Simulation summary

MgRbSbSe₃ (No. 11) | r2SCAN+rVV10 | average Bader charge of Rb: 0.82 e | average Bader charge of Mg: 1.64 e | average Bader charge of Sb: 1.03 e | average Bader charge of Se: -1.16 e
lithium chromium nitride Li₉CrN₅ (No. 2) | DFT-r2SCAN | ΔH_f: -0.70 eV/atom
Ag2SO4 (Fd-3m) | DFT-r2SCAN | average Bader charge of Ag: 0.75 e | average Bader charge of S: 4.04 e | average Bader charge of O: -1.39 e
Ba-Ir-Pd-In compound BaIrPd₂In₄ (No. 166) | DFT-r2SCAN | electronic DOS at the Fermi energy: 0.42 per eV per atom